Simulation summary

* cubic AlAs, point defect Ge_Al, charge state +1: r²SCAN radial distance R of the 4 nearest As atoms from Ge 2.46 angstrom, harmonic germanium–arsenic stretch constant for the 4 closest arsenic atoms 6.0 eV/Å²
* zinc-blende BAs, point defect Ge_B, charge state +1: r²SCAN radial distance R of the 4 nearest As atoms from Ge 2.32 angstrom, harmonic germanium–arsenic stretch constant for the 4 closest arsenic atoms 12.2 eV/Å²